Computed values

tetragonal LaFeSi [P4/nmm, no. 129] | DFT-r2SCAN | density of states within about 0.2 eV of the Fermi level 0.914 states/eV per atom